We ran HSE06 on r2SCAN geometries on an H that isn't a hydroxyl's at interstitial H (charge 0; with a neutral H atom or a hole on O) in amorphous InGaZnO4 generated with a cooling rate of 3 K/ps (remark: a learned potential made the glass; such forms are almost never the stable ones; most sites ionize in HSE06) and found that its site-averaged isotropic hyperfine constant of ¹H (13 sites) is 971 MHz, its minimum isotropic ¹H hyperfine coupling constant over 13 sites is 767 MHz, its maximum isotropic hfc constant for ¹H (13 sites) is 1210 MHz, its 1σ dispersion in the isotropic part of the ¹H hyperfine tensor over 13 sites is 134 MHz, its isotropic ¹H hyperfine coupling (mean over the 3 sites where it's bonded to 1 Ga and 1 Zn) is 968 MHz and its isotropic ¹H hyperfine coupling (mean over the 3 sites where it's bonded to 1 Zn) is 1036 MHz.